## La-Pt compound LaPt$_5$ [P6/mmm]
PBEsol+SOC results
temperature coefficient of resistance (TCR) at 300 K: 0.35 % per K
77 K resistivity: 6.3 micro-ohm cm
resistivity of a 8 nm nanowire along the most favorable of the three axes at 300 K: 24 micro-ohm cm
electronic mean free path λ at T = 300 K weighted by contribution to the current: 4.3 nm
Drude relaxation time at 300 K: 9.4 fs
electron thermal conductivity k$_e$ at 300 K (WF law): 24 W/m·K

## hexagonal NiMg$_2$
DFT (r2SCAN) results
temperature coefficient of resistance (TCR) at 300 K: 0.36 % per K
77 K resistivity: 3.2 micro-ohm cm
resistivity of a 8 nm nanowire along the most favorable of the three axes at 300 K: 28 micro-ohm cm
electronic mean free path λ at T = 300 K weighted by contribution to the current: 8.3 nm
Drude relaxation time at 300 K: 15 fs
electron thermal conductivity k$_e$ at 300 K (WF law): 38 W/m·K

## ScRhIrSi2 [I-4m2]
DFT (r2SCAN) results
temperature coefficient of resistance (TCR) at 300 K: 0.38 % per K
77 K resistivity: 2.8 micro-ohm cm
resistivity of a 8 nm nanowire along the most favorable of the three axes at 300 K: 23 micro-ohm cm
electronic mean free path λ at T = 300 K weighted by contribution to the current: 8.5 nm
Drude relaxation time at 300 K: 12 fs
electron thermal conductivity k$_e$ at 300 K (WF law): 37 W/m·K

## CaTaIr2Al [I-4m2]
DFT (r2SCAN) results
temperature coefficient of resistance (TCR) at 300 K: 0.35 % per K
77 K resistivity: 8.1 micro-ohm cm
resistivity of a 8 nm nanowire along the most favorable of the three axes at 300 K: 50 micro-ohm cm
electronic mean free path λ at T = 300 K weighted by contribution to the current: 3.7 nm
Drude relaxation time at 300 K: 8.3 fs
electron thermal conductivity k$_e$ at 300 K (WF law): 17 W/m·K

## Y5Zr3Ni16As12 [P-62m]
DFT (PBEsol) results
temperature coefficient of resistance (TCR) at 300 K: 0.36 % per K
77 K resistivity: 29 micro-ohm cm
resistivity of a 8 nm nanowire along the most favorable of the three axes at 300 K: 89 micro-ohm cm
electronic mean free path λ at T = 300 K weighted by contribution to the current: 2.1 nm
Drude relaxation time at 300 K: 11 fs
electron thermal conductivity k$_e$ at 300 K (WF law): 3.9 W/m·K

## Ca-Hg-Sn compound CaHgSn [P6$_3$mc]
DFT (r2SCAN) results
temperature coefficient of resistance (TCR) at 300 K: 0.35 % per K
77 K resistivity: 14 micro-ohm cm
resistivity of a 8 nm nanowire along the most favorable of the three axes at 300 K: 150 micro-ohm cm
electronic mean free path λ at T = 300 K weighted by contribution to the current: 23 nm
Drude relaxation time at 300 K: 29 fs
electron thermal conductivity k$_e$ at 300 K (WF law): 11 W/m·K

## ZrI3 [P63/mcm]
PBEsol+SOC results
temperature coefficient of resistance (TCR) at 300 K: 0.34 % per K
77 K resistivity: 47 micro-ohm cm
resistivity of a 8 nm nanowire along the most favorable of the three axes at 300 K: 110 micro-ohm cm
electronic mean free path λ at T = 300 K weighted by contribution to the current: 2.4 nm
Drude relaxation time at 300 K: 4.7 fs
electron thermal conductivity k$_e$ at 300 K (WF law): 3.5 W/m·K

## Mo-Ir compound MoIr$_3$ [P6$_3$/mmc]
DFT (r2SCAN) results
temperature coefficient of resistance (TCR) at 300 K: 0.37 % per K
77 K resistivity: 2.1 micro-ohm cm
resistivity of a 8 nm nanowire along the most favorable of the three axes at 300 K: 22 micro-ohm cm
electronic mean free path λ at T = 300 K weighted by contribution to the current: 7.3 nm
Drude relaxation time at 300 K: 11 fs
electron thermal conductivity k$_e$ at 300 K (WF law): 50 W/m·K

## Ta5Mo4Mn [P4/mmm]
DFT (r2SCAN) results
temperature coefficient of resistance (TCR) at 300 K: 0.37 % per K
77 K resistivity: 0.71 micro-ohm cm
resistivity of a 8 nm nanowire along the most favorable of the three axes at 300 K: 14 micro-ohm cm
electronic mean free path λ at T = 300 K weighted by contribution to the current: 16 nm
Drude relaxation time at 300 K: 20 fs
electron thermal conductivity k$_e$ at 300 K (WF law): 130 W/m·K

## D022 HfGa3 [I4/mmm]
DFT (r2SCAN) results
temperature coefficient of resistance (TCR) at 300 K: 0.36 % per K
77 K resistivity: 2.0 micro-ohm cm
resistivity of a 8 nm nanowire along the most favorable of the three axes at 300 K: 30 micro-ohm cm
electronic mean free path λ at T = 300 K weighted by contribution to the current: 14 nm
Drude relaxation time at 300 K: 14 fs
electron thermal conductivity k$_e$ at 300 K (WF law): 64 W/m·K

## Ni$_2$La$_2$GeAs [P-6m2]
DFT (r2SCAN) results
temperature coefficient of resistance (TCR) at 300 K: 0.36 % per K
77 K resistivity: 8.0 micro-ohm cm
resistivity of a 8 nm nanowire along the most favorable of the three axes at 300 K: 46 micro-ohm cm
electronic mean free path λ at T = 300 K weighted by contribution to the current: 5.8 nm
Drude relaxation time at 300 K: 13 fs
electron thermal conductivity k$_e$ at 300 K (WF law): 16 W/m·K

## palladium aluminum silicide (Pd$_5$AlSi) [P4/mmm]
DFT (r2SCAN) results
temperature coefficient of resistance (TCR) at 300 K: 0.36 % per K
77 K resistivity: 2.2 micro-ohm cm
resistivity of a 8 nm nanowire along the most favorable of the three axes at 300 K: 23 micro-ohm cm
electronic mean free path λ at T = 300 K weighted by contribution to the current: 14 nm
Drude relaxation time at 300 K: 15 fs
electron thermal conductivity k$_e$ at 300 K (WF law): 63 W/m·K

## Ni-Ga-Al compound Ni$_2$Ga$_2$Al [P-3m1]
DFT (r2SCAN) results
temperature coefficient of resistance (TCR) at 300 K: 0.38 % per K
77 K resistivity: 0.72 micro-ohm cm
resistivity of a 8 nm nanowire along the most favorable of the three axes at 300 K: 19 micro-ohm cm
electronic mean free path λ at T = 300 K weighted by contribution to the current: 24 nm
Drude relaxation time at 300 K: 26 fs
electron thermal conductivity k$_e$ at 300 K (WF law): 120 W/m·K

## Y-Sc-Pt-Ga compound YScPt$_2$Ga$_2$ [P-3m1]
PBEsol+SOC results
temperature coefficient of resistance (TCR) at 300 K: 0.34 % per K
77 K resistivity: 7.8 micro-ohm cm
resistivity of a 8 nm nanowire along the most favorable of the three axes at 300 K: 41 micro-ohm cm
electronic mean free path λ at T = 300 K weighted by contribution to the current: 4.2 nm
Drude relaxation time at 300 K: 6.0 fs
electron thermal conductivity k$_e$ at 300 K (WF law): 20 W/m·K

## Y-Ni-Ga compound YNiGa [Pnma]
DFT (r2SCAN) results
temperature coefficient of resistance (TCR) at 300 K: 0.35 % per K
77 K resistivity: 9.2 micro-ohm cm
resistivity of a 8 nm nanowire along the most favorable of the three axes at 300 K: 51 micro-ohm cm
electronic mean free path λ at T = 300 K weighted by contribution to the current: 3.7 nm
Drude relaxation time at 300 K: 8.1 fs
electron thermal conductivity k$_e$ at 300 K (WF law): 15 W/m·K

## calcium palladium germanide (CaPd$_2$Ge$_2$) [I4/mmm]
DFT (r2SCAN) results
temperature coefficient of resistance (TCR) at 300 K: 0.35 % per K
77 K resistivity: 4.7 micro-ohm cm
resistivity of a 8 nm nanowire along the most favorable of the three axes at 300 K: 29 micro-ohm cm
electronic mean free path λ at T = 300 K weighted by contribution to the current: 5.2 nm
Drude relaxation time at 300 K: 6.8 fs
electron thermal conductivity k$_e$ at 300 K (WF law): 31 W/m·K